Computed values

HfTiO4 (Cmm2)
functional: G0W0@r²SCAN
smallest direct energy gap from single-shot GW with r²SCAN orbitals and eigenvalues: 4.79 eV
offset of the smallest direct gap above the band gap in G0W0 starting from r2SCAN: 0.22 eV

Ba2C6As (P-3m1)
functional: r²SCAN+rVV10
formation enthalpy: -0.44 eV per atom

ZrSnN2 (R3m)
functional: r²SCAN
conduction-band effective mass: 0.47 mₑ

KBiTeS (R3m)
functional: vdW-DF3-opt2
formation enthalpy: -0.74 eV per atom